Simulation summary

With PBEsol+DMFT, we obtain for MnPd4(0 0 1) surface (space group I4/m) (thickness t = 3.9 Å) (remark: not the ground state) a largest local d moment surviving at long times in the paramagnet of 4.259 μ_B and a max. d-shell μ_inst of 4.317 μ_B.
With PBEsol+DMFT, we obtain for LaFeCN (space group P4/nmm) a largest local d moment surviving at long times in the paramagnet of 0.260 μ_B, a max. d-shell μ_inst of 1.760 μ_B and a quasiparticle mass enhancement 1/Z of 1.417.
Calculations on Ag2NiGaF8 (space group Cmmm) with PBEsol+DMFT yield a largest local d moment surviving at long times in the paramagnet of 1.901 μ_B and a max. d-shell μ_inst of 1.928 μ_B.
Calculations on a silver substitutional on copper (4-fold site) in Cu3InO6 (space group Cmmm) (on 1 of 9 sublattice sites) with PBEsol+DMFT yield a largest local d moment surviving at long times in the paramagnet of 0.427 μ_B and a max. d-shell μ_inst of 1.013 μ_B.
With PBEsol+DMFT, we obtain for CrIr3 (space group P63/mmc) a largest local d moment surviving at long times in the paramagnet of 0.507 μ_B, a max. d-shell μ_inst of 2.105 μ_B and a quasiparticle mass enhancement 1/Z of 1.262.
With PBEsol+DMFT, we obtain for NiCuIn3 (space group P3m1) a largest local d moment surviving at long times in the paramagnet of 0.026 μ_B and a max. d-shell μ_inst of 0.933 μ_B.
With PBEsol+DMFT, we obtain for La2FeIr3P4 (space group P-4m2) a largest local d moment surviving at long times in the paramagnet of 0.948 μ_B and a max. d-shell μ_inst of 1.940 μ_B.
Calculations on Hf2VZn(1 1 0) surface (space group P4/mmm) (thickness t = 6.9 Å) with PBEsol+DMFT yield a largest local d moment surviving at long times in the paramagnet of 1.581 μ_B, a max. d-shell μ_inst of 2.417 μ_B and a quasiparticle mass enhancement 1/Z of 1.928.
With PBEsol+DMFT, we obtain for Mn3Fe3Co5Si5 (space group R3m) a largest local d moment surviving at long times in the paramagnet of 3.190 μ_B and a max. d-shell μ_inst of 3.412 μ_B.
Calculations on HfTiSb (space group P4/nmm) with PBEsol+DMFT yield a largest local d moment surviving at long times in the paramagnet of 0.255 μ_B and a max. d-shell μ_inst of 1.678 μ_B.
With PBEsol+DMFT, we obtain for RuPt5 (space group Amm2) a largest local d moment surviving at long times in the paramagnet of 0.538 μ_B, a max. d-shell μ_inst of 1.696 μ_B and a quasiparticle mass enhancement 1/Z of 1.145.
Calculations on a neutral iodine vacancy defect (next to 1 Mn and 2 Pb) in PbMn2I6 (space group C2/m) (supercell size: 36 atoms) with PBEsol+DMFT yield a largest local d moment surviving at long times in the paramagnet of 4.883 μ_B and a max. d-shell μ_inst of 4.894 μ_B.
With PBEsol+DMFT, we obtain for Cd substituting for Co in Mn2FeCoN4 (space group I-4) (1 in 4) a largest local d moment surviving at long times in the paramagnet of 0.858 μ_B and a max. d-shell μ_inst of 2.127 μ_B.
With PBEsol+DMFT, we obtain for CoBiAsO5 (space group P-1) a largest local d moment surviving at long times in the paramagnet of 2.876 μ_B and a max. d-shell μ_inst of 2.899 μ_B.
With PBEsol+DMFT, we obtain for a mercury substitutional on gallium in MnGaGe (space group P4/nmm) (on 1 of 8 sublattice sites) a largest local d moment surviving at long times in the paramagnet of 2.806 μ_B and a max. d-shell μ_inst of 3.156 μ_B.
With PBEsol+DMFT, we obtain for an aluminum substitutional on chromium in MAX-phase Cr2GaN (on 1 of 16 sublattice sites) a largest local d moment surviving at long times in the paramagnet of 1.531 μ_B and a max. d-shell μ_inst of 2.439 μ_B.